## Mg in place of Al at the 180° domain wall on (21-30) in wurtzite AlN, an IDB* with a kink every 2½ cells, whose step moves those kinks, at +2% biaxial strain across the polar axis, charge -1, one defect per 82 Å² of wall
r²SCAN+rVV10 results
shortest bond length of Mg at its most favourable position at the domain wall: 2.03 Å
Bader charge on Mg at the lowest-energy domain-wall site: 1.70 e
shortest Mg bond length in the preferred domain: 2.05 Å
AIM charge of Mg (Bader partitioning) in the domain of lowest energy: 1.70 e